Computed values

Te2SbAsCl2 [Cm], on the lattice of Te2BiAsCl2 by rVV10 → compression modulus 24 GPa
Ba2Au3Pb4As [P-4m2] by HSE → compression modulus 48 GPa
As3B2In4Sb3 [#115] by r²SCAN → compression modulus 61 GPa
CuSbSr [#129] by DFT-LDA (remark: doubtful: differences from other cells or methods may come from unequal k-meshes, smearings or other settings) → compression modulus 59 GPa
AlIn6Sb7 [#160] by PET-OMAD-S (machine-learned potential) → compression modulus 44 GPa
GaGeIn2Zn2 [#2], ordered P-1 structure with 67% unlike-atom pairs by PET-OMAD-S (machine-learned potential) → compression modulus 56 GPa
C5Cl2BrI2N [P21/c] by rVV10 → compression modulus 14 GPa
BaPd2Si2 [#129] by GGA-PBEsol → compression modulus 81 GPa
ordered YSc0.5Ga0.5N2 [#65], lattice parameters set to Y2ScInN4 values by GGA-PBEsol → compression modulus 144 GPa
Cu2HgAl2S5 [Cm] by MACE-MPA-0 (machine-learned potential) → compression modulus 67 GPa
AuPt2Sr6 [#162] by PET-MAD-S 1.6 (machine-learned potential) → compression modulus 27 GPa
IrCo5 [P-62m] by MACE-MPA-0 (machine-learned potential) → compression modulus 212 GPa